Q: What does r2SCAN give for an O atom (bonded to 1 In, 1 Ga and 1 Zn; 2.62 Å from the defect) at an O vacancy holding two H (charge 0; as two H on metals; the missing O was bonded to 2 In and 1 Zn; nearest metals In at 2.0 Å, Zn at 2.1 Å, In at 2.1 Å, Zn at 3.6 Å and Zn at 3.6 Å) in a-InGaZnO4 at a low density of 5.53 g/cm³ (remark: such values missed their lab check; a learned potential made the glass)?
A: The ¹⁷O quadrupole coupling constant (C_Q) is 4.08 MHz and the electric field gradient asymmetry parameter is 0.36.